Calculated properties

Within r²SCAN, trigonal In3BN4 (P3m1) is found to have a cell volume per atom of 13 A^3/atom.
Within CHGNet 0.3.0 (machine-learned potential), orthorhombic Mg2CrMoO8 (Amm2) is found to have a cell volume per atom of 13 A^3/atom.
Within PBE+U, trigonal LiMn2F6 (P321) is found to have a cell volume per atom of 12 A^3/atom.
Within r²SCAN, TiYSc2O6 (R32) is found to have a cell volume per atom of 12 A^3/atom.